Compound & Symmetry & System & Theory & Mean atomic volume [Å³/atom] \\
\hline
Ag2 Co1 Cu6 Ni6 & Fmm2, no. 42 & P = 6 GPa & PET-OMat-S (machine-learned potential) & 11.7 \\
Ag2 In2 Sb1 Sn1 & R3m, no. 160 & - & GGA-PBEsol & 24.4 \\
Fe5 Ge1 V4 & P4/mmm, no. 123 & - & MACE-MPA-0 (machine-learned potential) & 11.8 \\
C1 Ge7 Si2 & R3m, no. 160 & P = 3 GPa & GGA-PBEsol & 19.2 \\
Ca2 Re1 Rh3 & R-3m, no. 166 & - & SevenNet-0 (machine-learned potential) & 18.6 \\
Pt5 Zn1 & P4/mmm, no. 123 & - & GGA-PBEsol & 14.7 \\
Bi2AlS4I & C2/m & +2% biaxial strain in the (001) plane & r²SCAN & 27.1 \\
MoAu5 & P2/m & +0.8% biaxial strain in the (001) plane & SevenNet-l3i5 (machine-learned potential) & 18.0 \\